Calculated properties

4H polytype of SiC containing 10^18.3 Al dopant atoms/cm³ after 1700 °C growth in a 10^−1 bar hydrogen ambient with anion share 1 followed by annealing at 1200 °C
functional: r2SCAN
remark: hydrogen from H2 or its compound with the anion, whichever gives it the lower chemical potential
log10 of the holes per cm³: 17.67
supersaturation: -1.34 eV